## YNbN2O in Pmc21
DFT (PBEsol) results
average electronic part of the relative permittivity: 8.190
long-wavelength index of refraction (isotropic average): 2.862

## rock salt CaSe
DFT (PBEsol) results
average electronic part of the relative permittivity: 5.842
long-wavelength index of refraction (isotropic average): 2.417
double refraction (ne − no): 0.000
experiment: electronic permittivity = 5.04 (rock-salt), refractive index = 2.274 (B1, at 589 nm)

## tetragonal BaI2MgS2Sr in I4mm
DFT (PBEsol) results
average electronic part of the relative permittivity: 4.938
long-wavelength index of refraction (isotropic average): 2.222
double refraction (ne − no): 0.031

## monoclinic GaO7ScSi2 in C2
DFT (PBEsol) results
average electronic part of the relative permittivity: 3.561
long-wavelength index of refraction (isotropic average): 1.887